formula, symmetry, case, functional, E_form [eV]
In6MoO12, "R-3, no. 148", "neutral O vacancy defect, O-rich", r2SCAN, 3.30